Calculated properties

HSE06 ΔSCF on r2SCAN+rVV10 geometries gives a surface C atom (bonded to 3 H, and to F of the adsorbate; 1.1 Å above the adsorbate-free surface's top heavy atom) beside reacted ClF3 (split into ClF (with no bond to the surface), CH3F (with CH3 from the slab, with no bond to the surface) and F (on Si)) on α-cristobalite SiO2(101) surface with 4.9 Si-CH3 groups per nm² (surface coverage 0.61 nm⁻²) (remark: its lab check passed, but had no case like this; other products may be lower) a C 1s core-electron binding energy (CEBE) from the adsorbate-free substrate's vacuum level on a scale anchored to one measured line of 292.08 eV.

HSE06 ΔSCF on r2SCAN+rVV10 geometries gives a C atom (in C5H7O2; bonded to O and 2 C; one of 2 alike) of reacted acetylacetone (enol) (split into C5H7O2 (on Hf) and H (on O)) on surface-hydroxylated m-HfO2(001) (7.6 OH_br/nm²) (surface coverage 0.95 nm⁻²) (remark: its lab check passed, but had no case like this; other products may be lower) a C 1s core-electron binding energy (CEBE) from the adsorbate-free substrate's vacuum level on a scale anchored to one measured line of 292.09 eV.

RPBE ΔSCF on r2SCAN+rVV10 geometries predicts that a C atom (in CHF2; bonded to H and 2 F, and to Ru of the surface) of reacted CF2 (turned into CHF2 (with H from the slab, on Ru)) on Ru(0001) with one fcc-bound H atom per top-layer Ru atom (surface coverage 0.99 nm⁻²) (remark: its lab check passed, but had no case like this; other products may be lower) has a BE(C 1s) relative to the Fermi edge with single-line experimental calibration of 287.07 eV.